With r2SCAN+rVV10, we obtain for cubic InIr7 (Fm-3m) a theoretical band gap of 0.00 eV. With PBEsol, we obtain for trigonal Co2NiSi5Ti (P3m1) (uniaxially strained by +1.6% along [11-20]) a density of states within about 0.2 eV of the Fermi energy of 0.413 states/eV per atom, a strain energy of 2.094 meV per atom and a uniaxial tensile stress (negative in compression) of 3.291 GPa. With MACE-MPA-0 (machine-learned potential), we obtain for trigonal Ni6PdSn4 (P3m1) a frequency of the lowest Γ-point optical mode (negative values denote imaginary frequencies) of 44.83 cm⁻¹. With LDA, we obtain for orthorhombic AsCu3S3Se (Amm2) (remark: doubtful: it includes the strain energy of another functional's geometry) a formation energy per atom of -0.26 eV per atom. With LDA, we obtain for trigonal Ca2IP (P3m1) a theoretical band gap of 1.89 eV. Calculations on η-AuSn4 (Ccce) with HISS yield a theoretical band gap of 0.00 eV. Calculations on tetragonal Bi2EuMg (I4/mmm) with r2SCAN yield a formation energy per atom of -0.72 eV per atom. Calculations on rhombohedral Ir6Nb4Ta3 (R-3m) with PBEsol yield a density of states within about 0.4 eV of the Fermi energy of 0.824 states/eV per atom. With OFR2, we obtain for Zn2SnSiO6 (R3) a hole eff. mass (directional harmonic avg.) of 2.366 m_0. Calculations on orthorhombic AlO4W (Cmmm) with r2SCAN yield a unit-cell parameter a of 6.342 Å, a lattice constant b of 6.645 Å, a cell parameter along the c axis of 2.829 Å, a ρ of 7.655 g cm⁻³ and a mean nearest-neighbour distance of 1.896 Å. Experiment gives AlO4W (C2/m) a density of 7.69 g/cm³ (single crystal). With HSE06, we obtain for Ba4SO3 (P-43m) (remark: doubtful: it includes the strain energy of another functional's geometry) a formation energy per atom of -2.38 eV per atom. With EAM (force field), we obtain for monoclinic CoCu3Ni4 (P2/m) (biaxial ε∥ = +1%, (001) plane) a strain energy of 2.323 meV per atom and an average of the two in-plane principal stresses (tension taken as positive) of 3.171 GPa.